Calculated properties

With DFT-PBE, we obtain for Sr4AgCuO8 (C2/m) (-4.5% (001) biaxial strain) a mean atomic volume of 13.4 Å³/atom.
Calculations on Ti7NiSi8 (Cm) with DFT-PBEsol yield a mean atomic volume of 14.3 Å³/atom.
Calculations on Hf6ZrTaN8 (Fmm2) (+2% (100) biaxial strain) with DFT-PBEsol yield a mean atomic volume of 11.6 Å³/atom.
With PET-OMat-S (machine-learned potential), we obtain for Sn3As4 (P6_3/m) a mean atomic volume of 33.3 Å³/atom.
Calculations on Cr2CoGa (Fm-3m) (at 1.5 gigapascals) with RPBE yield a mean atomic volume of 13.0 Å³/atom.
Calculations on PbZn6S7 (R3m) with DFT-r2SCAN yield a mean atomic volume of 21.2 Å³/atom.
With CHGNet 0.3.0 (machine-learned potential), we obtain for SnSi3 (R3m) a mean atomic volume of 23.9 Å³/atom.
Calculations on CdSnS2 (R3m) (+0.75% uniaxial strain along [1-100]) with DFT (LDA) yield a mean atomic volume of 25.4 Å³/atom.